With PET-MAD-S 1.6 (machine-learned potential), we obtain for a Pb substitutional on Al (Pb_{Al}) in rhombohedral AlVC2 [R3m] (1 in 7) an energy of substitution of 2.9 eV.

With DFT-PBE, we obtain for monoclinic Fe6Co4NiPt [C2/m] a mean separation ⟨d⟩ between nickel and its 14 closest neighbors of 2.674 Å and a mean separation ⟨d⟩ between platinum and its 14 closest neighbors of 2.692 Å.

As measured, W (Im-3m) has a mean surface energy of 2.8 J/m² (crystal-vapor). With spline MEAM (force field), we obtain for the (311) surface of W [Im-3m] (4.8 Å film) a specific surface energy of 3.5 J/m^2.

With DFT (LDA), we obtain for a two-dimensional crystal of ordered BiSbS1.5Te1.5 (remark: doubtful) an ionization potential (IP) of 6.2 eV.